Computed values

## In7Sb3Te6 [F222, No. 22]
DFT-HSE06 results
calculated least direct gap: 0.75 eV
density: 5.47 g/cm³
energy above competing phases: 29 meV/atom

## Co2Ti10N5I3 [P-4m2, No. 115], wavelength: 555, thickness: 200
DFT-PBEsol results
least plasma energy over polarisations: 0.03 eV
ratio of the second-greatest to the greatest of the three principal plasma energies: 0.99
reflectance at 555 nm: 30 %
plasmonic quality −ε1/ε2 at 555 nm: 0.00
lightness L*: 65
redness a*: 15

## BaSb2B2O7 [R32, No. 155]
r²SCAN+rVV10 results
bulk modulus: 85 GPa

## TlScSe2 [R-3m, No. 166]
r²SCAN+rVV10 results
formation energy: -1.46 eV/atom

## stannite-type Cu2ZnSiTe4
r²SCAN+rVV10 results
volume: 26.2 Å³/atom

## Li16Cu5Al11 [F-43m, No. 216], wavelength: 633, thickness: 10
DFT-PBEsol results
least plasma energy over polarisations: 5.92 eV
ratio of the second-greatest to the greatest of the three principal plasma energies: 1
width of the clear window above the lowest plasmon: 0.00 eV
reflectance at 633 nm: 40 %
plasmonic quality −ε1/ε2 at 633 nm: 0.54
lightness L*: 63

## GaGeSe [P-3m1, No. 164], (01-11) slab
r²SCAN+D4 results
surface energy: 0.86 J/m2

## CuNiO2 [I41/amd, No. 141]
HSEsol results
calculated band gap: 2.34 eV
measured: CuNiO2 (phase not stated): band gap 2.4 eV (sol-gel film on p-Si)

## Ag2HgNi2O6 [C2/m, No. 12], temperature: 300
Boltzmann equation in PET-MAD, on a structure that the potential relaxed and DFT didn't results
share of the lattice thermal conductivity that is tunnelling between modes at 300 K by the Boltzmann equation in a learned potential: 1.86 %
share of the heat-carrying phonons' scattering that is by four-phonon collisions at 300 K by the Boltzmann equation in a learned potential: 8.4 %
free path beyond which half of the heat is carried at 300 K by the Boltzmann equation in a learned potential: 28.5 nm
lattice thermal conductivity along a at 300 K by the Boltzmann equation in a learned potential: 12.46 W/(m K)
lattice thermal conductivity along b at 300 K by the Boltzmann equation in a learned potential: 9.24 W/(m K)
lattice thermal conductivity along c at 300 K by the Boltzmann equation in a learned potential: 17.12 W/(m K)

## Li4Ca(O2)3 [P-6c2, No. 188]
r²SCAN+rVV10 results
net magnetic moment: 0.00 μB/atom

## SrHoNiH5 [P213, No. 198]
DFT-r2SCAN results
formation energy: -0.59 eV/atom

## SnBi8Se [R-3m, No. 166]
r²SCAN+rVV10 results
bulk modulus: 54 GPa

## PtAsP [P213, No. 198]
r²SCAN+rVV10 results
net magnetic moment: 0.00 μB/atom

## CuSbTeSe [Pnma, No. 62], temperature: 300
Boltzmann equation in r²SCAN+rVV10 results
mean lattice thermal conductivity at 300 K by the Boltzmann equation in r2SCAN: 1.79 W/(m K)
lattice thermal conductivity in its worst direction at 300 K by the Boltzmann equation in r2SCAN: 1.00 W/(m K)
ratio of the best direction's lattice thermal conductivity to the worst's at 300 K by the Boltzmann equation in r2SCAN: 2.40
mean width of the phonons, as a share of their frequency, at 300 K by the Boltzmann equation in r2SCAN: 3.84 %
share of the lattice thermal conductivity that is tunnelling between modes at 300 K by the Boltzmann equation in r2SCAN: 5.81 %

## Ca3Ga2Si3O12 garnet, temperature: 600
Boltzmann equation in PET-MAD, on a structure that the potential relaxed and DFT didn't results
mean lattice thermal conductivity at 600 K by the Boltzmann equation in a learned potential: 4.38 W/(m K)
lattice thermal conductivity in its best direction at 600 K by the Boltzmann equation in a learned potential: 4.38 W/(m K)
lattice thermal conductivity in its worst direction at 600 K by the Boltzmann equation in a learned potential: 4.38 W/(m K)
ratio of the best direction's lattice thermal conductivity to the worst's at 600 K by the Boltzmann equation in a learned potential: 1.00
mean lattice thermal conductivity with one isotope of each element at 600 K by the Boltzmann equation in a learned potential: 4.39 W/(m K)
mean width of the phonons, as a share of their frequency, at 600 K by the Boltzmann equation in a learned potential: 2.52 %

## LiGaAlSiSb [R3m]
DFT-r2SCAN results
volume: 21.8 Å³/atom

## TiW [C2/m]
DFT-r2SCAN results
largest atomic moment: 0.39 μB
magnetisation: 0.00 T
size of the spin polarisation at Fermi level: 0.00 %
lead of parallel spins over the best other order: -7 meV per magnetic atom

## Sr7Al6HfO18 [R-3, No. 148], carriers: electrons
DFT-HSE06 results
electron mass in HSE06, in the lightest direction: 0.41 mₑ
electron mass in HSE06, in the heaviest direction: 0.43 mₑ
density-of-states mass of the electrons in HSE06: 0.41 mₑ
assured density-of-states mass of the electrons in HSE06: 0.41 mₑ
complexity factor of the electrons in HSE06: 1
assured complexity factor of the electrons in HSE06: 1

## Sc2MgTiB4N2 [P2/m]
DFT-r2SCAN results
density: 3.87 g/cm³
energy above competing phases: 77 meV/atom
cohesive energy: 6.08 eV/atom
states at Fermi level: 0.20 per eV per atom

## In(OH)3 [R-3, No. 148], carriers: electrons
DFT-HSE06 results
electron mass in HSE06, in the lightest direction: 0.37 mₑ
electron mass in HSE06, in the heaviest direction: 0.38 mₑ
density-of-states mass of the electrons in HSE06: 0.37 mₑ
assured density-of-states mass of the electrons in HSE06: 0.37 mₑ
complexity factor of the electrons in HSE06: 1
assured complexity factor of the electrons in HSE06: 1

## Tl2SrSb4Si4O20 [Pc, No. 7]
r²SCAN+rVV10 results
density: 5.31 g/cm³
energy above competing phases: 34 meV/atom
cohesive energy: 5.27 eV/atom

## GeSe [Cmc21, No. 36]
HSE06 with spin-orbit coupling results
excess of the least direct gap over the band gap by HSE06 with spin-orbit coupling: 0.00 eV
narrowing of HSE06's band gap by spin-orbit coupling: 0.02 eV

## (PH4)Br·3HF [R3, No. 146]
r²SCAN+rVV10 results
bulk modulus: 13 GPa

## Hf2Fe3Co [P63/mmc, No. 194]
DFT-r2SCAN results
largest atomic moment: 2.55 μB
magnetisation: 0.98 T
size of the spin polarisation at Fermi level: 14 %
lead of parallel spins over the best other order: 120 meV per magnetic atom

## BaAl2Sb4 [C2/m, No. 12]
r²SCAN+rVV10 results
volume: 33.7 Å³/atom

## Cs2LaReN4 [P21, No. 4]
DFT-r2SCAN results
density: 5.92 g/cm³
energy above competing phases: -61 meV/atom
cohesive energy: 4.81 eV/atom

## LiSi3As3 [Pbam, No. 55]
r²SCAN+rVV10 results
net magnetic moment: 0.00 μB/atom

## Ti2MoC2N [P21/m, No. 11]
DFT-r2SCAN results
density: 6.37 g/cm³
cohesive energy: 6.84 eV/atom
states at Fermi level: 0.284 per eV per atom

## CaInSe2 [Fd-3m, No. 227], (110) slab
r²SCAN+rVV10 results
surface energy: 0.39 J/m2

## Tc8RhGe [Amm2, No. 38]
isotropic Eliashberg theory in r²SCAN results
superconducting temperature by isotropic Eliashberg theory: 6.5 K

## Ba7Th(BO3)6 [R-3, No. 148]
DFT-HSE06 results
calculated band gap: 5.93 eV

## LiAlTi2V2O8 [C2221, No. 20]
r²SCAN+U results
net magnetic moment: 0.00 μB/atom